{"formula": "Sr2PdSn3", "sg": "Fmmm, No. 69", "xc": "HSE06", "compression modulus [GPa]": 44}
{"formula": "L21 MnFe2Si", "case": "Lu_{Mn} center, substitution level 1/8", "xc": "PBEsol+DMFT", "max. long-lived d moment (PM state) [μ_B]": 2.802, "largest instantaneous d-electron local moment [μ_B]": 3.118}
{"formula": "L12 NbRu3", "case": "Zr_{Ru} center, substitution level 1/24", "xc": "r2SCAN", "remark": "doubtful", "substitutional energy [eV]": 0.19}
{"formula": "YFBr2", "case": "V_{Br}^× center in a sheet, 36 atoms per supercell", "xc": "PBEsol", "total magnetization of the cell [μ_B]": 1, "largest atomic spin magnetic moment [μ_B]": 0.142}
{"formula": "strontium nitride hydride (Sr2NH)", "sg": "R-3m, No. 166", "case": "Cu_{i}^× center, 28-atom host supercell, chemical potentials taken from the elemental phases", "xc": "SevenNet-l3i5 (machine-learned potential)", "ΔEf [eV]": 1.80}
{"formula": "Nb4N5", "sg": "I4/m", "xc": "r2SCAN", "average DOS within approximately ±0.2 eV of the Fermi level [states/eV per atom]": 0.201}
{"formula": "SrLaCu2Sb2", "sg": "P-3m1", "xc": "TM", "average DOS within approximately ±0.4 eV of the Fermi level [states/eV per atom]": 0.402}
{"formula": "Zr4GeC2As", "case": "(11-20) slab, around 8 angstroms thick, outermost zirconium swapped out for hafnium", "xc": "r2SCAN", "average DOS within approximately ±0.2 eV of the Fermi level [states/eV per atom]": 0.368}
{"formula": "MgAgLa4HgSn", "sg": "Pmmm", "xc": "LDA", "average DOS within approximately ±0.4 eV of the Fermi level [states/eV per atom]": 1.044}
{"formula": "BaAg2BiP", "sg": "P4/nmm, No. 129", "xc": "r2SCAN", "average DOS within approximately ±0.4 eV of the Fermi level [states/eV per atom]": 0.231}
{"formula": "Cd5Zn5S8Se2", "sg": "Cm, No. 8", "case": "V_{Zn}^× center (site 4 of 5), 40 atoms per supercell", "xc": "r2SCAN+D3(BJ)", "remark": "doubtful: the moment doesn't fit the electron count, so bands are partly filled on this k-mesh", "calculated widest band gap in the vicinity of the Fermi level [eV]": 1.577, "calculated HOMO-LUMO energy gap ΔEHL [eV]": 0.000}
{"formula": "Au7Bi", "sg": "Fm-3m", "case": "neutral H interstitial, 32-atom cell, Au-rich", "xc": "MS-B86bl", "remark": "doubtful: it includes the strain energy of another functional's geometry", "ΔEf [eV]": 0.77}
{"formula": "Mg5Rh6Sn", "sg": "Cmmm", "xc": "HSE06", "remark": "doubtful: it includes the strain energy of another functional's geometry", "formation enthalpy [eV atom⁻¹]": -0.74}
{"formula": "HfTi7N4", "sg": "Imm2, No. 44", "case": "(010) surface plane, 10.4 Å thick film", "xc": "r2SCAN+SOC", "work function [eV]": 3.60}
{"formula": "Sn6GeSi5", "sg": "Pm", "case": "Al substituting for Sn (site 3 of 6), 1 in 12", "xc": "LDA", "average DOS within approximately ±0.4 eV of the Fermi level [states/eV per atom]": 0.141}
{"formula": "Ti2CrZn", "sg": "P4/mmm, No. 123", "case": "(110) surface plane, 8.7 Å thick film", "xc": "HSE06", "average DOS within approximately ±0.2 eV of the Fermi level [states/eV per atom]": 0.852}